Simulation summary

With HSE06 hybrid DFT, we obtain for anti-Ruddlesden-Popper Ba4Sb2O (I4/mmm) a calculated band gap of 1.2 eV.
With r2SCAN+rVV10, we obtain for RbSbAs (C2/m) (no spin) a calculated least direct gap of 0.74 eV.
Calculations on tetragonal RhPdCd2H2 (#123) with r2SCAN meta-GGA yield a magnetic moment of 0.0 μB/atom.
Calculations on ilmenite NaBiO3 (R-3) with r2SCAN+rVV10 yield a formation energy of -1.3 eV/atom.
With DFT (PBE), we obtain for rhombohedral GdBN2 (#166) a calculated band gap of 2.2 eV.
Calculations on hexagonal lithium iron arsenide (#186) with r2SCAN meta-GGA yield a formation energy of -0.3 eV/atom.
With DFT (PBE), we obtain for tetragonal TiRe2 (#139) a volume of 15 Å³/atom.
Calculations on monoclinic Al2SnO5 (#15) with r2SCAN meta-GGA yield a volume of 10 Å³/atom.